{"formula": "otherwise H-covered Si(001)-(2×1) with SB steps (rebonded)", "case": "reaction PH2* + H* → PH* + H2(g) (elimination from an adsorbed fragment; the group's H leaves with the other site's H) at two neighbouring rebonded atoms at a step's foot (Si-PH2 and Si-H), 4.73 nm² surface cell", "xc": "transition-state theory on rev-vdW-DF2//r2SCAN+rVV10", "remark": "not checked against measurements; the saddle may be that of another motion", "log k (base 10, s⁻¹), 400 °C": -1.5, "log k (base 10, s⁻¹), 600 °C": 2.4, "log k (base 10, s⁻¹), 800 °C": 4.9, "log k (base 10, s⁻¹), 1000 °C": 6.6}
{"formula": "amorphous SiO2 surface bearing 4.1 OH groups per nm²", "case": "reaction O-H* + O-Hf(NEt2)3* → (O)2Hf(NEt2)2* + HNEt2 (later ligand exchange; following O-H* + Hf(NEt2)4 → O-Hf(NEt2)3* + HNEt2; the grafted Hf is bonded to one O of the surface), 1.45 nm² surface cell", "xc": "transition-state theory on r2SCAN+rVV10", "remark": "this method missed its lab check on barriers; may be largely strain; one patch of a glass that a learned potential made", "log k (base 10, s⁻¹), 100 °C": 11.7, "log k (base 10, s⁻¹), 200 °C": 11.9, "log k (base 10, s⁻¹), 300 °C": 12.0, "log k (base 10, s⁻¹), 400 °C": 12.1}
{"formula": "strained Si(001)-2x1:Cl (+1.5% in-plane, negative for compression)", "case": "reaction C (second layer) + Si (top layer) → C (top layer) + Si (second layer) (direct exchange between the top two layers; the two bonded atoms swap places directly, with no adatom or vacancy to help), 2.44 nm² surface cell", "xc": "transition-state theory on r2SCAN+rVV10", "remark": "not checked against measurements", "log k (base 10, s⁻¹), 400 °C": -7.2, "log k (base 10, s⁻¹), 600 °C": -2.5, "log k (base 10, s⁻¹), 800 °C": 0.5, "log k (base 10, s⁻¹), 1000 °C": 2.5}
{"formula": "otherwise clean Si(001)-(2×1) surface", "case": "reaction Cl* + H* → HCl(g) (recombinative desorption) at facing atoms of two dimer rows (Si-Cl and Ge-H), 2.36 nm² surface cell", "xc": "transition-state theory on r2SCAN+rVV10", "remark": "this method missed its lab check on barriers; a state with two lone dangling bonds may have a lower, spin-polarized form; the products lie above the transition state", "log k (base 10, s⁻¹), 400 °C": -0.9, "log k (base 10, s⁻¹), 600 °C": 2.4, "log k (base 10, s⁻¹), 800 °C": 4.5, "log k (base 10, s⁻¹), 1000 °C": 5.9}
{"formula": "bare Si(001)-(2×1) surface, biaxial strain −3.0%", "case": "reaction Ga (adatom) + Si (top layer) → Ga (top layer) + Si (adatom) (an adatom's exchange into the top layer), 2.22 nm² surface cell", "xc": "transition-state theory on rev-vdW-DF2//r2SCAN+rVV10", "remark": "not checked against measurements; a bare dimer is flat rather than buckled in some state; a structure isn't fully relaxed", "log k (base 10, s⁻¹), 400 °C": 4.1, "log k (base 10, s⁻¹), 600 °C": 6.1, "log k (base 10, s⁻¹), 800 °C": 7.4, "log k (base 10, s⁻¹), 1000 °C": 8.3}
{"formula": "otherwise clean Si0.75Ge0.25(001) 2×1 surface", "case": "reaction H* + H* → H2(g) (recombinative desorption) at neighbouring atoms of two dimers in one row (Si-H and Si-H), 2.41 nm² surface cell", "xc": "transition-state theory on HSE06-D3(BJ)//r2SCAN+rVV10", "remark": "r2SCAN+rVV10 missed its lab check on barriers; one random arrangement of the alloy", "log k (base 10, s⁻¹), 400 °C": -0.7, "log k (base 10, s⁻¹), 600 °C": 2.6, "log k (base 10, s⁻¹), 800 °C": 4.6, "log k (base 10, s⁻¹), 1000 °C": 6.0}
{"formula": "β-Si3N4(0001) with 6.0 NH2 and 6.0 NH per nm²", "case": "etch step (*N)2(*NH)Si(SH) + HF(g) + H2O(g) → (*N)2(*NH)SiF + H2O(g) + H2S(g) (HF replacing SH, with H2O as the proton's relay), 1.50 nm² cell", "xc": "transition-state theory on r2SCAN+rVV10", "remark": "this method missed its lab check on barriers; a barrierless path may exist; a higher saddle may lie on the way; a lower adsorbed state, with the proton already passed, may exist", "log10(k/s⁻¹) for barrier crossing from the adsorbed state at 25 °C": -15.7, "log10(k/s⁻¹) for barrier crossing from the adsorbed state at 250 °C": -3.6, "log10(k/s⁻¹) for barrier crossing from the adsorbed state at 600 °C": 2.8}
{"formula": "Ge(100)-(2×1), with one H on each dimer atom", "case": "etch step (*Ge)2(*GeH)GeF + HF(g) + H2O(g) → (*Ge)(*GeH)GeF2 + *GeH + H2O(g) (HF breaking the Ge-Ge back bond, with H2O as the proton's relay), 1.28 nm² cell", "xc": "transition-state theory on rev-vdW-DF2//r2SCAN+rVV10", "remark": "r2SCAN+rVV10 missed its lab check on barriers", "log10(k/s⁻¹) for barrier crossing from the adsorbed state at 25 °C": -11.5, "log10(k/s⁻¹) for barrier crossing from the adsorbed state at 250 °C": -1.1, "log10(k/s⁻¹) for barrier crossing from the adsorbed state at 600 °C": 4.4}